crystal	symmetry	functional	result
HfZrMnFe	F-43m	DFT-r2SCAN	shortest Hf–Mn bond length 2.83 Å; shortest Zr–Fe bond length 2.83 Å; shortest Zr–Mn bond length 2.83 Å
Rb2CuClF3	#41	r2SCAN+U	shortest Cu–F bond length 1.90 Å; shortest Cu–Cl bond length 2.35 Å; shortest Rb–F bond length 2.88 Å
Ba4BiSbN	#107	r2SCAN+rVV10	shortest Ba–N bond length 2.64 Å; shortest Ba–Sb bond length 3.54 Å; shortest Ba–Bi bond length 3.57 Å
magnesium cobalt boride (MgCo2B2)	#139	DFT-r2SCAN	NN B–B separation 1.94 Å; shortest Co–B bond length 2.02 Å; shortest Mg–B bond length 2.62 Å
LaTe (lanthanum monotelluride)	#194	r2SCAN+rVV10	shortest La–Te bond length 3.26 Å
ZnGaAl4 intermetallic	#63	DFT-r2SCAN	shortest Ga–Al bond length 2.66 Å; NN Al–Al separation 2.73 Å; shortest Zn–Al bond length 2.77 Å
C9H7N3O	#15	r2SCAN+rVV10	shortest H–N bond length 1.04 Å; shortest C–H bond length 1.08 Å; shortest C–O bond length 1.24 Å; shortest C–N bond length 1.30 Å; NN C–C separation 1.38 Å
rubidium potassium osmium oxide (Rb2K3OsO6)	#12	DFT-r2SCAN	shortest Os–O bond length 1.86 Å; shortest K–O bond length 2.60 Å; shortest Rb–O bond length 2.77 Å
CaZrZn17	R3m	DFT-r2SCAN	NN Zn–Zn separation 2.50 Å; shortest Zr–Zn bond length 2.95 Å; shortest Ca–Zn bond length 3.10 Å
Ba6PtIn2	P21/c	DFT-r2SCAN	shortest Ba–Pt bond length 3.08 Å; shortest Ba–In bond length 3.56 Å
nickel gallium silicide (Ni6Ga8Si)	#148	DFT-r2SCAN	shortest Ni–Si bond length 2.34 Å; shortest Ni–Ga bond length 2.43 Å
Y8IrIn2 intermetallic	#12	DFT-r2SCAN	shortest Y–Ir bond length 2.83 Å; shortest Y–In bond length 3.13 Å
BaSr2Zn2Ge2	R-3m	r2SCAN+rVV10	shortest Zn–Ge bond length 2.51 Å; shortest Sr–Ge bond length 3.30 Å; shortest Ba–Zn bond length 3.52 Å
TlCrAsO6	#5	DFT-r2SCAN	shortest As–O bond length 1.81 Å; shortest Cr–O bond length 1.82 Å; shortest Tl–O bond length 2.26 Å
magnesium cobalt germanide (MgCo2Ge)	#225	DFT-r2SCAN	shortest Co–Ge bond length 2.51 Å; shortest Mg–Co bond length 2.51 Å
C11H11NO6	#2	r2SCAN+rVV10	shortest H–O bond length 1.01 Å; shortest C–H bond length 1.08 Å; shortest C–O bond length 1.23 Å; shortest O–N bond length 1.23 Å; NN C–C separation 1.38 Å
MgHfGa2	P4/mmm	DFT-r2SCAN	shortest Hf–Ga bond length 2.89 Å; shortest Mg–Ga bond length 2.89 Å
SrBi2Cu2O4Se2	I4/mmm	r2SCAN+rVV10	shortest Bi–O bond length 2.18 Å; shortest Cu–Se bond length 2.43 Å; shortest Sr–O bond length 2.54 Å
yttrium ruthenium rhodium phosphide (YRuRhP2)	#119	DFT-r2SCAN	NN P–P separation 2.29 Å; shortest Rh–P bond length 2.37 Å; shortest Ru–P bond length 2.37 Å; shortest Y–P bond length 3.04 Å
lithium manganese protactinium sulfide (LiMnPaS4)	#74	DFT-r2SCAN	shortest Li–S bond length 2.50 Å; shortest Mn–S bond length 2.58 Å; shortest Pa–S bond length 2.59 Å
Ra2InZrO6	Fm-3m	DFT-r2SCAN	shortest Zr–O bond length 2.10 Å; shortest In–O bond length 2.17 Å; shortest Ra–O bond length 3.02 Å
yttrium iron cobalt boride (YFeCoB2)	#119	DFT-r2SCAN	shortest Co–B bond length 1.97 Å; shortest Fe–B bond length 1.97 Å; shortest Y–Fe bond length 2.93 Å
CoS (cobalt monosulfide)	#83	DFT-r2SCAN	shortest Co–S bond length 2.23 Å
LaY9Si8	P21	DFT-r2SCAN	NN Si–Si separation 2.45 Å; shortest Y–Si bond length 2.85 Å; shortest La–Si bond length 3.10 Å
strontium magnesium chloride (SrMg3Cl8)	#166	r2SCAN+rVV10	shortest Mg–Cl bond length 2.50 Å; shortest Sr–Cl bond length 2.88 Å
sodium magnesium vanadium oxide (NaMg4V3O12)	#122	DFT-r2SCAN	shortest V–O bond length 1.71 Å; shortest Mg–O bond length 2.02 Å; shortest Na–O bond length 2.35 Å
Fe2CoSn3 intermetallic	#65	DFT-r2SCAN	shortest Co–Sn bond length 2.65 Å; NN Fe–Fe separation 2.65 Å; shortest Fe–Sn bond length 2.65 Å
C19H11Cl2CuN3OS2	P-1	r2SCAN+rVV10	shortest Cu–Cl bond length 2.23 Å
calcium lanthanum nitride (CaLaN)	#156	r2SCAN+rVV10	shortest La–N bond length 2.46 Å; shortest Ca–N bond length 2.55 Å
platinum palladium germanide (Pt2PdGe)	#12	DFT-r2SCAN	shortest Pd–Ge bond length 2.44 Å; shortest Pt–Ge bond length 2.49 Å
Sc6Ga3Al intermetallic	#11	DFT-r2SCAN	shortest Sc–Ga bond length 2.76 Å; shortest Sc–Al bond length 2.82 Å; NN Sc–Sc separation 2.97 Å
cadmium antimonide (CdSb2)	#96	r2SCAN+rVV10	NN Sb–Sb separation 2.79 Å; shortest Cd–Sb bond length 2.80 Å